First-principles data

Formula  Case  Method  Zero-point energy [eV]
gaseous MnCp(CO)2(NCMe)⁺  doublet, cation of: (acetonitrile)dicarbonyl(cyclopentadienyl)manganese  ωB97X-D3(BJ)  4.108
gaseous S(OH)(OtBu)  name: (tert-butoxo)(hydroxo)sulfur  ωB97X-D3(BJ)  3.876